At the r2SCAN+rVV10 level, an isolated Fe adatom on the clean, W-terminated WC(0001) surface (adsorption only, no surface reaction) (remark: this method missed its lab check) shows an adatom adsorption energy vs. free atom, sign chosen so that positive means bound of 4.31 eV.
At the rev-vdW-DF2 level, HCl adsorbed on Si-terminated NbSi2(10-12) precovered with 5.2 Cl per nm² (1.53 nm² cell) shows an intra-adsorbate Cl–H bond length of 1.31 Å.